formula  system  method  remark  result
methylated amorphous SiO₂ with 2.8 × 10¹⁴ Si-CH₃/cm² and 1.4 × 10¹⁴ OH/cm² (SiOCH model)  (ethylcyclopentadienyl)(pyrrolyl)ruthenium adsorbed, 1.45 nm² periodic slab, gas held at 10 Pa  transition-state theory on ωB97M-V//r2SCAN+rVV10  not checked against measurements; one patch of a glass that a learned potential made; the slab may have a lower form  log10 of the equilibrium fractional coverage of the molecular (non-dissociated) precursor state at 250 °C, ignoring its reactions -4.8
bare W(110)  SiH2I2 adsorbed on a full inhibitor layer of butanethiol (bound by BuSH → C4H9* + S* + ½ H2; 2.7 per nm²), 1.48 nm² cell, gas at 10 Pa  transition-state theory on rev-vdW-DF2//r2SCAN+rVV10  not checked against measurements; with estimated vibrations  log10 of the equilibrium fractional coverage of the molecular (non-dissociated) precursor state at 400 °C, ignoring its reactions -9.8
bare Ru(0001)  (cyclopentadienyl)tris(dimethylamido)hafnium adsorbed on a full inhibitor layer of hexafluoroacetylacetone (enol) (bound by Hhfac → C5HO2F6* + ½ H2; 2.5 per nm²), 1.57 nm² cell, gas at 10 Pa  transition-state theory on optB88-vdW//r2SCAN+rVV10  not checked against measurements; with estimated vibrations  log10 of the equilibrium fractional coverage of the molecular (non-dissociated) precursor state at 250 °C, ignoring its reactions -6.0
clean TiN (100) facet  bis(ethylcyclopentadienyl)ruthenium adsorbed on a full inhibitor layer of pivalic acid (bound by tBuCOOH → C5H9O2* + ½ H2; 3.9 per nm²), 1.78 nm² periodic slab, gas held at 10 Pa  transition-state theory on rev-vdW-DF2//r2SCAN+rVV10  not checked against measurements; its electronic state is in doubt; the reference layer relaxed to a lower form; with estimated vibrations  log10 of the equilibrium fractional coverage of the molecular (non-dissociated) precursor state at 250 °C, ignoring its reactions -10.6
non-crystalline Si₃N₄ with 4.3 surface NH₂ and 4.3 surface NH per square nanometer  (3-aminopropyl)triethoxysilane adsorbed, 1.16 nm² periodic slab, gas held at 10 Pa  transition-state theory on optB88-vdW//r2SCAN+rVV10  not checked against measurements; crowded by its periodic images; one patch of a glass that a learned potential made; the slab has a lower form  log10 of the equilibrium fractional coverage of the molecular (non-dissociated) precursor state at 250 °C, ignoring its reactions -2.7